According to r2SCAN on HSE06 geometries, Fe_i-H_i in diamond cubic silicon (space group Fd-3m, no. 227) (charge +1, spin 1, about Cs symmetry, nucleus: Si with 4 Si at 2.34 to 2.36 Å and 1 H at 2.41 Å, 4.63 Å from the atom with the most spin) has a spin density integrated over the atom's Voronoi cell of -0.010 electrons.

At the r2SCAN on HSE06 geometries level, Ni_Si in 4H-silicon carbide (space group P63mc, no. 186) (4H polytype, charge -2, spin 1, on the hexagonal site of Si, about C3v symmetry, nucleus: C with 4 Si at 1.87 to 1.90 Å, 4.77 Å from the atom with the most spin, mean of 6 alike) shows a spin density integrated over the atom's Voronoi cell of 0.016 electrons.